Simulation summary

At the r2SCAN level, tetragonal CaMo2Si2C (No. 123) shows a main component Vzz of the EFG tensor at Ca of -2.41 ×10²¹ V/m², an EFG asymmetry parameter η at the Ca site of 0.00, a modulus of the calcium nuclear quadrupole coupling e²Qq/h of 2.38 MHz, a max. NQR freq. (Ca) of 0.509 MHz, a main component Vzz of the EFG tensor at Mo of 18.4 ×10²¹ V/m² and an EFG asymmetry parameter η at the Mo site of 0.44.

At the r2SCAN level, tetragonal Y2NiIr3P4 (No. 115) shows a minimum iridium–phosphorus bond distance d_min of 2.32 angstrom, a minimum nickel–phosphorus bond distance d_min of 2.40 angstrom and a minimum yttrium–phosphorus bond distance d_min of 3.09 angstrom.

At the r2SCAN level, trigonal CaLaAu2Zn2 (No. 164) shows a modulus of rigidity of 16.2 GPa, a modulus of elasticity of 44.8 GPa, a Poisson's coefficient ν of 0.38, a density ρ of 8.60 g/cm3, a bulk modulus of elasticity of 54.8 GPa and an A^U of 1.3.

According to r2SCAN, cubic PtGaAl (No. 216) has a C_abs/V of a small sphere in water (400–700 nm) of 40 μm²/μm³ and a C_abs/V of a small sphere in water (700–1350 nm) of 1.5 μm²/μm³.

At the HSE06 level, monoclinic C4H9CuNO3 (No. 14) shows a calculated band-gap energy of 4.12 eV.

At the r2SCAN level, monoclinic Sr2UNpN6 (No. 12) shows an electronic density of states N(EF) with SO coupling of 0.36 per eV per atom.

According to r2SCAN, trigonal SrAl2H2 (No. 164) has a colour parameter L* of 71, a CIELAB a* (+ red, − green) of 2, a CIE 1976 b* coordinate of -3 and a colour coordinate C* (CIELAB) of 4.

At the r2SCAN level, Mg2Zr3TaN6 (C2/m) shows a main component Vzz of the EFG tensor at Mg of 0.10 ×10²¹ V/m², an EFG asymmetry parameter η at the Mg site of 0.99, a modulus of the magnesium nuclear quadrupole coupling e²Qq/h of 0.504 MHz, a max. NQR freq. (Mg) of 0.134 MHz, a main component Vzz of the EFG tensor at Ta of 7.49 ×10²¹ V/m² and an EFG asymmetry parameter η at the Ta site of 0.76.

At the r2SCAN level, monoclinic VMo2Pd8 (No. 12) shows a V 3d contribution to N(EF) in states per eV per V atom of 1.57, a Mo 4d contribution to N(EF) in states per eV per Mo atom of 1.19 and a Pd 4d contribution to N(EF) in states per eV per Pd atom of 0.46.

According to r2SCAN, tetragonal Ti2Pd9Bi (No. 123) has an optical reflectivity R at 450 nm of 62 %, an optical reflectivity R at 550 nm of 65 %, an optical reflectivity R at 633 nm of 63 % and an optical reflectivity R at 650 nm of 63 %.

At the r2SCAN level, orthorhombic Y2ZrCo2 (No. 71) shows a number of electrons in occupied 4d states per Y atom of 2.1, a mean energy of the filled yttrium 4d states measured from the Fermi level of -1.76 eV, a number of electrons in occupied 4d states per Zr atom of 3.2, a mean energy of the filled zirconium 4d states measured from the Fermi level of -1.67 eV, a number of electrons in occupied 3d states per Co atom of 7.9 and a mean energy of the filled cobalt 3d states measured from the Fermi level of -1.83 eV.

According to r2SCAN, SrMg2In2 (I4/mmm) has a main component Vzz of the EFG tensor at Sr of 2.58 ×10²¹ V/m², an EFG asymmetry parameter η at the Sr site of 0.00, a modulus of the strontium nuclear quadrupole coupling e²Qq/h of 19.0 MHz, a max. NQR freq. (Sr) of 3.17 MHz, a main component Vzz of the EFG tensor at Mg of -0.44 ×10²¹ V/m² and an EFG asymmetry parameter η at the Mg site of 0.00.

According to HSE06, tetragonal Ca2BeN2 (No. 139) has a calculated band-gap energy of 2.00 eV.

According to r2SCAN+rVV10, monoclinic CsIn5Te8 (No. 12) has an average Bader charge of Cs of 0.79 e, an average Bader charge of In of 0.88 e and an average Bader charge of Te of -0.65 e.

At the r2SCAN level, tetragonal MnPd7Sb2As2 (No. 139) shows a minimum palladium–arsenic bond distance d_min of 2.44 angstrom, a minimum palladium–antimony bond distance d_min of 2.68 angstrom and a minimum manganese–palladium bond distance d_min of 2.75 angstrom.

According to r2SCAN, Ti2W2Mn (I4/mmm) has an ωp of 4.90 eV, a r.m.s. Fermi speed of 3.80 ×10⁵ m/s, a bulk resistivity × electron mean free path of 8.46 ×10⁻¹⁶ Ω m², a lowest Drude plasma frequency of 3.50 eV, a largest principal value of ωp of 5.47 eV and a ρ0λ along the best axis of 6.89 ×10⁻¹⁶ Ω m².